Computed values

## CO2(ads) on clean W(110), coverage 0.88 per nm², intact
vdW-DF2 results
remark: at best metastable, as a reacted form is lower in r2SCAN+rVV10
shortest bond from adsorbate C to surface W: 2.14 Å